Calculated properties

Q: What does HSE06 give for near-interface H interstitial in Si₄O₅N₂/Si(001) (2.5 Å into Si from interface 2, 2 Si bonds at q = +1, 1 Si bonds at q = -1) (remark: one site in one model; a metastable level; its depth differs with its charge; this method missed its lab check)?
A: The transition level above valence band of amorphous Si4O5N2 (0/-1) is 2.84 eV and the transition level below conduction band of amorphous Si4O5N2 (0/-1) is 3.16 eV.